At the r²SCAN on HSE06 geometries level, the boron–gallium complex (BSi–GaSi) in 4H-silicon carbide (4H phase, net charge -1, total spin 1/2, both on silicon h sites, approximate point group C1) shows a total spin population on the B atoms of 0.00 electrons, a total spin population on the C atoms of 0.91 electrons, a total spin population on the Ga atoms of 0.06 electrons and a total spin population on the Si atoms of 0.04 electrons.
According to HSE06, the boron–vacancy complex (BMg–VO) in magnesium oxide in Fm-3m, no. 225 (charge state 0, total spin 1/2, point group approx. Cs) has a total spin population on the B atoms of 0.50 electrons, a total spin population on the Mg atoms of 0.27 electrons and a total spin population on the O atoms of 0.23 electrons.
According to PBEsol on HSE06 geometries, the boron–tellurium complex (BSi–TeSi) in diamond cubic silicon in Fd-3m, no. 227 (charge state 0, total spin 1/2, point group approx. Cs) (remark: the cell is far too small for this state; sensitive to the k-mesh) has a total spin population on the B atoms of 0.04 electrons, a total spin population on the Si atoms of 0.94 electrons and a total spin population on the Te atoms of 0.02 electrons.
According to HSE06, the boron–fluorine complex (BSi–FO) in hafnium silicate in I4_1/amd, no. 141 (charge state +1, total spin 1/2, point group approx. Cs) has a total spin population on the B atoms of -0.02 electrons, a total spin population on the F atoms of 0.00 electrons, a total spin population on the Hf atoms of -0.01 electrons, a total spin population on the O atoms of 1.03 electrons and a total spin population on the Si atoms of 0.00 electrons.
According to HSE06, the sulfur–vacancy complex (SN–VB) in c-boron nitride (charge state +1, total spin 1/2, point group approx. Cs) (remark: may be spin-contaminated) has a total spin population on the B atoms of 0.03 electrons, a total spin population on the N atoms of 0.92 electrons and a total spin population on the S atoms of 0.05 electrons.
According to PBEsol on HSE06 geometries, the boron–manganese complex (BGa–MnGa) in hexagonal gallium nitride (charge state 0, total spin 2, approximate point group C1) has a total spin population on the B atoms of 0.02 electrons, a total spin population on the Ga atoms of 0.13 electrons, a total spin population on the Mn atoms of 3.58 electrons and a total spin population on the N atoms of 0.27 electrons.